Simulation summary

DFT-PBEsol gives an atomically thin sheet of HfSTe a work function of 5.1 eV. hybrid DFT (HSE06) predicts that SbVO4(001) surface (space group P21/c) (5.2 Å film) (remark: not the ground state) has a net magnetic moment of 0.0 μB/atom. revTPSS predicts that rock-salt stannous selenide(110) surface (10.5 Å film) has a work function of 4.2 eV. As measured, SnSe (Pnma) has a work function of 3.9 eV. DFT (r2SCAN) gives a neutral Sn vacancy (site 2 of 2) in CuGaSn3O8 (space group Cm) (26-atom cell, from the pure elements) a formation energy of 7.0 eV. HISS gives TaZn8(110) surface (space group I4/mmm) (11.6 Å film) a calculated band gap of 0.0 eV. optB88-vdW predicts that IrIn2O6 (space group Pnnm) has a density of states within about 0.4 eV of the Fermi level of 0.545 states/eV per atom. DFT (r2SCAN) gives Cu8AgPd5In6Sn4 (space group Pm) a volume of 19 Å³/atom. LDA (VWN) gives Hf2Ta2AlC3 (space group P63/mmc) a density of states within about 0.4 eV of the Fermi level of 0.258 states/eV per atom. PET-MAD-S 1.6 (machine-learned potential) predicts that V substituting for Hf in HfNb3WC5 (space group R3m) (1 in 4) (remark: doubtful: the cells may differ in a second way, such as a distortion that only some of them made, so their differences needn't come from the stated change) has a substitution energy of 1.6 eV. DFT-PBEsol predicts that TaRu3Si2 (space group P4/mmm) has a density of states within about 0.2 eV of the Fermi level of 0.516 states/eV per atom, a shear modulus (Hill average) of 104.5 GPa, a Young's modulus (Hill average) of 278.4 GPa, an elastic constant C11 of 469.5 GPa, an elastic constant C12 of 154.9 GPa and an elastic constant C13 of 206.4 GPa. DFT (r2SCAN) gives Ba3SrZn8Al2Sn6 (space group Fmm2) an energy of mixing from Ba2Zn4AlSn3 and Sr2Zn4AlSn3 in the P-4m2 structure of 2.472 meV/atom. optPBE-vdW predicts that SnSi3C (space group R3m) has a density of states within about 0.2 eV of the Fermi level of 0.137 states/eV per atom. hybrid DFT (HSE06) predicts that neutral antisite iridium on the titanium sublattice (Ir_Ti) (next to 5 Ir and 7 Ti) in Ti4Ir3 (space group P63/m) (28-atom cell) has a density of states within about 0.4 eV of the Fermi level of 0.470 states/eV per atom. hybrid DFT (HSE06) gives MgPb2SSe2(010) surface (space group Imm2) (8.8 Å film) an electron affinity of 3.3 eV. DFT (r2SCAN) predicts that Ba2SrAg6 (space group P6/mmm) has a density of states within about 0.4 eV of the Fermi level of 0.393 states/eV per atom. hybrid DFT (HSE06) predicts that a substitutional nitrogen impurity at the oxygen site (N_O) (site 3 of 3) in a sheet of NpSeO5 (5% N) has a calculated gap between filled and empty levels of 2.540 eV, a net spin moment of the cell of 3 μB and a largest spin moment on one atom of 1.113 μB.